First-principles data

harmonic transition-state theory on optB88-vdW//rev-vdW-DF2 run on the reaction Ti(NH2)I* + H* → Ti(NH2)* + HI* on N/Ti-terminated TiN(100) (remark: the same calculation in rev-vdW-DF2 missed its lab check on barriers; no saddle, and the path may rise further) finished: log10 k_fwd (s⁻¹ per site, unit coverages) at 200 °C = -15.4, log10 k_fwd (s⁻¹ per site, unit coverages) at 300 °C = -10.2, log10 k_fwd (s⁻¹ per site, unit coverages) at 400 °C = -6.5, log10(k_rev/s⁻¹) at 300 °C, per site at unit coverages = 13.1
optB88-vdW//rev-vdW-DF2 run on Pd8Al21 [I4_1/a] (remark: not checked against measurements; counts from a falsely ferromagnetic state of an element) finished: Gibbs free energy of formation at 200 °C (harmonic approximation) = -0.553 eV/atom, Gibbs free energy of formation at 300 °C (harmonic approximation) = -0.551 eV/atom, Gibbs free energy of formation at 400 °C (harmonic approximation) = -0.550 eV/atom
r²SCAN run on gallium zinc oxide (amorphous, 2 Ga per 1 Zn), Zn atom (bonded to 4 O; 3.06 Å from the defect) (the lower in coupling of 2 such) at an O vacancy holding one H (charge -1; as H on metal; the missing O was bonded to 2 Ga and 1 Zn; nearest metals Ga at 1.4 Å, Zn at 1.5 Å, Ga at 2.1 Å, Zn at 3.1 Å and Ga at 3.3 Å) (remark: such values missed their lab check; a learned potential made the glass; metals trap two of the electrons, and in HSE06 such forms are almost never as stable as charge +1) finished: ⁶⁷Zn quadrupolar coupling constant C_Q = -17.0 MHz, quadrupolar asymmetry parameter ηQ = 0.77
RPBE//rev-vdW-DF2 run on Al(CH3)3 on the Al/Ni-terminated (110) surface of NiAl at an initial CO coverage of 8.5 nm⁻², supercell area of 0.94 nm² (remark: the same calculation in rev-vdW-DF2 missed its lab check on clean surfaces; it may split as it lands) finished: chemisorption or physisorption energy (negative if bound) = 0.18 eV
TASK run on nitrogen vacancy near the Al2O3/GaN(0001) interface, interface 2: N-polar GaN(000-1) against Al2O3, site 0.9 Å into GaN with 1 Al and 3 Ga neighbours (remark: one site in one model; not converged with the cell's size; the same calculation in HSE06 missed its lab check) finished: effective correlation energy U (negative for negative-U behavior), charge state +2 = -0.16 eV
ωB97X-D3(BJ) run on gaseous CF3OCH3⁻, doublet, in loosely held pieces, anion of: methyl trifluoromethyl ether finished: Hirshfeld charge on O = -0.44 e, Hirshfeld charge per F atom = -0.21 e, O Hirshfeld spin population = 0.00, unpaired spin population on each fluorine from Hirshfeld analysis = 0.00
r²SCAN run on low-density a-InGaZnO4 model with ρ = 4.75 g·cm⁻³, O vacancy (charge +1; the missing O was bonded to 1 In, 1 Ga and 1 Zn; nearest metals In at 1.7 Å, Zn at 1.9 Å, Ga at 2.7 Å, Zn at 2.9 Å and Zn at 3.6 Å) (remark: not checked against measurements; a learned potential made the glass; this form is never the stable one in HSE06) finished: standard deviation of the complete electron paramagnetic resonance line shape from hyperfine coupling to indium, gallium and hydrogen nuclei = 218.4 mT, standard deviation σ of the entire In, Ga and H hyperfine pattern in ESR after removing the nucleus with the largest contribution = 19.0 mT, PR_spin (fraction of cell, ≈170 atoms) = 0.048
r²SCAN on r²SCAN+rVV10 geometries run on β-Si3N4(0001) (6.0 NH2/nm², 6.0 NH/nm²), adsorbed product of the step N-H* + Hf(OMe)4 → N-Hf(OMe)3* + MeOH, adsorption density 0.67 nm⁻² (remark: the product may have lower forms) finished: ΔVL on adsorption with respect to the adsorbate-free substrate = 0.50 eV